Calculations on AsGa6Sb5 (space group Cm) with DFT-PBE yield a formation enthalpy of -0.2 eV/atom.
Measurements on BP (phase not stated) find a formation enthalpy of -27.6 kcal/mol (298 K, crystalline, fluorine bomb calorimetry). Calculations on BP (space group Fm-3m) with DFT-PBE yield a formation enthalpy of 0.6 eV/atom.
Calculations on TaMoSe4 (tantalum molybdenum selenide) (space group P-3m1) with r2SCAN+rVV10 (remark: doubtful: it includes the strain energy of another functional's geometry) yield a formation enthalpy of -0.8 eV/atom.
With DFT-PBEsol, we obtain for GePt3Si2Ti3 (space group P-62m) a formation enthalpy of -1.0 eV/atom.
Calculations on AuAg2Cu3 (space group Fmm2) with MACE-MPA-0 (machine-learned potential) yield a formation enthalpy of 0.2 eV/atom.
With PET-OMat-S (machine-learned potential), we obtain for N8Si5Ti (space group I-4) a formation enthalpy of -1.1 eV/atom.
Calculations on Ir4InAlB4 (space group C2/m) with DFT-PBE (remark: doubtful: it includes the strain energy of another functional's geometry) yield a formation enthalpy of -0.3 eV/atom.
With PET-OMat-S (machine-learned potential), we obtain for intermetallic Ti3VNi2Al6 (space group P2/m) a formation enthalpy of -0.4 eV/atom.
Calculations on cubic lead zirconate with DFT-PBEsol yield a formation enthalpy of -2.5 eV/atom.
Calculations on Nb4Se5Te3 (space group P3m1) with PBE+D3(BJ) yield a formation enthalpy of -0.7 eV/atom.
With DFT (r2SCAN), we obtain for HfMo2N3 (hafnium molybdenum nitride) (space group C2/m) (C2/m order with 33% unlike pairs) a formation enthalpy of -0.8 eV/atom.
Calculations on Ba3HfNb2O9 (barium hafnium niobium oxide) (space group P4/mmm) with DFT-PBE yield a formation enthalpy of -3.1 eV/atom.